Simulation summary

At the r2SCAN on HSE06 geometries level, Cr at a substitutional site in cubic carbon [No. 227] (net charge 0, total spin 1, approximate point group Td) shows a total carbon spin population of 0.13 electrons and a total chromium spin population of 1.87 electrons.
According to r2SCAN on HSE06 geometries, Pd incorporated on the Si sublattice in 4H-carborundum (4H, q = -2, S = 1, Si(h) site, approx. C_3v) (remark: the ground state is unsure) has a total carbon spin population of 1.06 electrons, a total palladium spin population of 0.72 electrons and a total silicon spin population of 0.22 electrons.
At the PBEsol on HSE06 geometries level, C on O's site next to Si on Hf's site in HfZrO4 [Pc] (polar orthorhombic phase, Hf and Zr in alternate (001) planes, charge -1, spin 1/2, on the O site with 2 Hf and 2 Zr at a mean 2.19 Å, about C1 symmetry) (remark: this charge is never the stable one) shows a total carbon spin population of 0.65 electrons, a total hafnium spin population of 0.04 electrons, a total oxygen spin population of 0.22 electrons, a total silicon spin population of 0.00 electrons and a total zirconium spin population of 0.09 electrons.
At the PBEsol on HSE06 geometries level, a pair made of C incorporated on the O sublattice and La incorporated on the Zr sublattice in monoclinic zirconium oxide [No. 14] (net charge 0, electron spin 1/2, host O site with 4 bonds to Zr averaging 2.21 Å, symmetry close to C1) shows a total carbon spin population of 0.53 electrons, a total lanthanum spin population of 0.03 electrons, a total oxygen spin population of 0.34 electrons and a total zirconium spin population of 0.10 electrons.
At the PBEsol on HSE06 geometries level, a pair made of C incorporated on the Si sublattice and S incorporated on the O sublattice in α-quartz silicon(IV) oxide [No. 154] (q = +1, S = 1/2, approximately C1 symmetry) shows a total carbon spin population of 0.00 electrons, a total oxygen spin population of 0.16 electrons, a total sulfur spin population of 0.83 electrons and a total silicon spin population of 0.01 electrons.
According to DD-PBE0 on HSE06 geometries, a pair made of C incorporated on the N sublattice and Si on the N site in β-trisilicon tetranitride (+1 charge state, spin-1/2, at N sites with 3 and 3 Si neighbors at average distances of 1.73 and 1.73 Å respectively, near-C1 symmetry) (remark: this charge is never the stable one) has a total carbon spin population of 0.00 electrons, a total nitrogen spin population of 0.39 electrons and a total silicon spin population of 0.60 electrons.